r²SCAN predicts that an ordered alloy with N substituting for 1 of 16 Si atoms in Si [#227] (neutral Si$_{15}$N supercell, space group R3m, uniaxial tension along [111], all other stress components relaxed) (remark: run without spin, though a magnetic state lies lower at the highest stress; the cell distorts with no load, and only one orientation of that was followed) has a distance between the Si-Si neighbours that the load stretches most (at 0% tensile strain) of 2.342 Å, a distance between the Si-Si neighbours that the load stretches most (at 1% tensile strain) of 2.357 Å, a distance between the Si-Si neighbours that the load stretches most (at 2.5% tensile strain) of 2.381 Å, a distance between the Si-Si neighbours that the load stretches most (at 5% tensile strain) of 2.425 Å, a distance between the Si-Si neighbours that the load stretches most (at 7.5% tensile strain) of 2.474 Å and a distance between the Si-Si neighbours that the load stretches most (at 10% tensile strain) of 2.531 Å.